First-principles data

Compound  Space group  Method  Square-wire resistivity ρ (w = 8 nm, T = 300 K, SOC included) [μΩ·cm]
Li3Ir2Pd  P-6m2  PBEsol  12.2
L10 ZnPt  -  PBEsol  13.3
ZnCuPd₂  Fm3̄m  PBEsol  30.3
TlPd  P6/mmm  PBEsol  14.2
HfOs  Pm-3m  PBEsol  30.8
Ba2Pt  R-3m  PBEsol  69.7
SrAcPt2Sb2  P-3m1  PBEsol  40.0
NiPtInSb  P3m1  PBEsol  14.7
Au₄ThCs  P6/mmm  PBEsol  23.5